Simulation summary

crystal  system  theory  remark  vertical emission energy if radiative (hole capture at charge 0) [eV]  vertical photoionization energy (hole release from charge +1) [eV]
baddeleyite-type HfO2  N–H complex (N_i–H_i), total magnetic moment 1 μB for q = +1 and 0 μB for q = 0, metastable configuration at q = 0  HISS  one charge is never the lowest (negative U); the host also self-traps holes; such values missed their lab check  1.15  4.31